{"formula": "Sr2Zn2O2TeS", "sg": "P3m1", "xc": "r2SCAN", "band center of the strongest IR absorption [cm⁻¹]": 533, "IIR of the strongest band [km/mol]": 958, "infrared intensity sum [km/mol]": 3479, "highest polar LO phonon frequency [cm⁻¹]": 601}
{"formula": "rock-salt SrS", "sg": "Fm-3m", "xc": "r2SCAN+rVV10 and r2SCAN", "band center of the strongest IR absorption [cm⁻¹]": 191, "IIR of the strongest band [km/mol]": 692, "infrared intensity sum [km/mol]": 692, "highest polar LO phonon frequency [cm⁻¹]": 293, "experiment": "zone-centre LO phonon 282 cm⁻¹"}
{"formula": "HgZn2Te3", "sg": "Cc", "xc": "r2SCAN+rVV10 and r2SCAN", "band center of the strongest IR absorption [cm⁻¹]": 174, "IIR of the strongest band [km/mol]": 165, "infrared intensity sum [km/mol]": 844, "highest polar LO phonon frequency [cm⁻¹]": 199}
{"formula": "CaMg2MnS4", "sg": "I4/mmm", "xc": "r2SCAN and HSE06", "band center of the strongest IR absorption [cm⁻¹]": 156, "IIR of the strongest band [km/mol]": 1782, "infrared intensity sum [km/mol]": 4248, "highest polar LO phonon frequency [cm⁻¹]": 393}
{"formula": "BaY4Si5O17", "sg": "P2_1/m", "xc": "r2SCAN", "band center of the strongest IR absorption [cm⁻¹]": 893, "IIR of the strongest band [km/mol]": 3142, "infrared intensity sum [km/mol]": 21881, "highest polar LO phonon frequency [cm⁻¹]": 1137}
{"formula": "N2TeSe2", "sg": "C2/m", "xc": "r2SCAN+rVV10 and r2SCAN", "band center of the strongest IR absorption [cm⁻¹]": 77, "IIR of the strongest band [km/mol]": 1024, "infrared intensity sum [km/mol]": 2293, "highest polar LO phonon frequency [cm⁻¹]": 229}
{"formula": "Ca5FeSi6O18", "sg": "P-1", "xc": "r2SCAN+U and HSE06", "band center of the strongest IR absorption [cm⁻¹]": 940, "IIR of the strongest band [km/mol]": 2074, "infrared intensity sum [km/mol]": 20713, "highest polar LO phonon frequency [cm⁻¹]": 1134}
{"formula": "KNiCl3", "sg": "P63cm", "xc": "r2SCAN+U and HSE06", "band center of the strongest IR absorption [cm⁻¹]": 255, "IIR of the strongest band [km/mol]": 177, "infrared intensity sum [km/mol]": 572, "highest polar LO phonon frequency [cm⁻¹]": 284}
{"formula": "Suzuki phase Li6MgBr8", "xc": "r2SCAN", "band center of the strongest IR absorption [cm⁻¹]": 158, "IIR of the strongest band [km/mol]": 3786, "infrared intensity sum [km/mol]": 4721, "highest polar LO phonon frequency [cm⁻¹]": 342}
{"formula": "CuAuGa2S4", "sg": "I-4", "xc": "r2SCAN", "band center of the strongest IR absorption [cm⁻¹]": 313, "IIR of the strongest band [km/mol]": 785, "infrared intensity sum [km/mol]": 2244, "highest polar LO phonon frequency [cm⁻¹]": 389}
{"formula": "Bi4GeTe6S", "sg": "P-3m1", "xc": "r2SCAN+rVV10 and r2SCAN", "band center of the strongest IR absorption [cm⁻¹]": 46, "IIR of the strongest band [km/mol]": 5649, "infrared intensity sum [km/mol]": 9526, "highest polar LO phonon frequency [cm⁻¹]": 225}
{"formula": "RbMoO(PO4)Cl", "sg": "P4/nmm", "xc": "r2SCAN+U and HSE06", "band center of the strongest IR absorption [cm⁻¹]": 988, "IIR of the strongest band [km/mol]": 4272, "infrared intensity sum [km/mol]": 7315, "highest polar LO phonon frequency [cm⁻¹]": 1170}
{"formula": "Gd3AuO6", "sg": "P-1", "xc": "r2SCAN and HSE06", "band center of the strongest IR absorption [cm⁻¹]": 309, "IIR of the strongest band [km/mol]": 1231, "infrared intensity sum [km/mol]": 7554, "highest polar LO phonon frequency [cm⁻¹]": 675}
{"formula": "BaSi2O2N2", "sg": "Cmc21", "xc": "r2SCAN", "band center of the strongest IR absorption [cm⁻¹]": 843, "IIR of the strongest band [km/mol]": 1498, "infrared intensity sum [km/mol]": 6589, "highest polar LO phonon frequency [cm⁻¹]": 1087}
{"formula": "YSiSe3", "sg": "P2_1/c", "xc": "r2SCAN", "band center of the strongest IR absorption [cm⁻¹]": 424, "IIR of the strongest band [km/mol]": 211, "infrared intensity sum [km/mol]": 1463, "highest polar LO phonon frequency [cm⁻¹]": 462}
{"formula": "NaSbP2S6", "sg": "P2_1", "xc": "r2SCAN", "band center of the strongest IR absorption [cm⁻¹]": 672, "IIR of the strongest band [km/mol]": 449, "infrared intensity sum [km/mol]": 3276, "highest polar LO phonon frequency [cm⁻¹]": 686}
{"formula": "ErOF", "sg": "R-3m", "xc": "r2SCAN", "band center of the strongest IR absorption [cm⁻¹]": 222, "IIR of the strongest band [km/mol]": 535, "infrared intensity sum [km/mol]": 1478, "highest polar LO phonon frequency [cm⁻¹]": 592}
{"formula": "Mn2OF3", "sg": "Imma", "xc": "r2SCAN+U and HSE06", "band center of the strongest IR absorption [cm⁻¹]": 499, "IIR of the strongest band [km/mol]": 1247, "infrared intensity sum [km/mol]": 3129, "highest polar LO phonon frequency [cm⁻¹]": 687}
{"formula": "Pr5C2Cl9", "sg": "P-1", "xc": "r2SCAN", "band center of the strongest IR absorption [cm⁻¹]": 555, "IIR of the strongest band [km/mol]": 883, "infrared intensity sum [km/mol]": 5487, "highest polar LO phonon frequency [cm⁻¹]": 1133}
{"formula": "MgGe(PO4)2", "sg": "C2/m", "xc": "r2SCAN", "band center of the strongest IR absorption [cm⁻¹]": 903, "IIR of the strongest band [km/mol]": 2219, "infrared intensity sum [km/mol]": 9111, "highest polar LO phonon frequency [cm⁻¹]": 1286}
{"formula": "Sc4V2O9", "sg": "P-3c1", "xc": "r2SCAN+U and HSE06", "band center of the strongest IR absorption [cm⁻¹]": 429, "IIR of the strongest band [km/mol]": 3381, "infrared intensity sum [km/mol]": 17721, "highest polar LO phonon frequency [cm⁻¹]": 746}
{"formula": "BiZnO3", "sg": "R3", "xc": "r2SCAN", "band center of the strongest IR absorption [cm⁻¹]": 244, "IIR of the strongest band [km/mol]": 1155, "infrared intensity sum [km/mol]": 4050, "highest polar LO phonon frequency [cm⁻¹]": 587}
{"formula": "Cu2FeSiS4", "sg": "Pmn21", "xc": "r2SCAN and HSE06", "band center of the strongest IR absorption [cm⁻¹]": 486, "IIR of the strongest band [km/mol]": 551, "infrared intensity sum [km/mol]": 2063, "highest polar LO phonon frequency [cm⁻¹]": 530}
{"formula": "rhombohedral CoZrF6", "xc": "r2SCAN+U and HSE06", "band center of the strongest IR absorption [cm⁻¹]": 500, "IIR of the strongest band [km/mol]": 1450, "infrared intensity sum [km/mol]": 2946, "highest polar LO phonon frequency [cm⁻¹]": 644}